Formula; Space group; Method; ΔHf [eV atom⁻¹]
Al2SiSe; I-42d; HSE06 hybrid DFT; -0.38